Simulation summary

## cubic Y₂O₃, interstitial hydrogen atom, charge 0, spin 1/2, about C3 symmetry, nucleus: Y with 6 O at 2.25 to 2.33 Å, 4.43 Å from the atom with the most spin, mean of 3 alike
DD-PBE0 on HSE06 geometries results
remark: this charge is never the stable one; the isotropic part lacks core polarization
A_iso(⁸⁹Y): -1.81 MHz
anisotropic ⁸⁹Y hyperfine parameter b (A∥ = a + 2b): -0.24 MHz

## monoclinic HfO₂ (P2₁/c, No. 14), yttrium incorporated on the hafnium sublattice complexed with the oxygen vacancy, charge 0, spin 1/2, on the O site with 3 Hf at a mean 2.08 Å, about C1 symmetry, nucleus: Y with 6 O at 2.14 to 2.29 Å, part of the defect, 4.03 Å from the atom with the most spin
r2SCAN on HSE06 geometries results
remark: hardly checked against measurements for such a metal; the isotropic part lacks core polarization
A_iso(⁸⁹Y): -46.0 MHz
anisotropic ⁸⁹Y hyperfine parameter b (A∥ = a + 2b): -5.12 MHz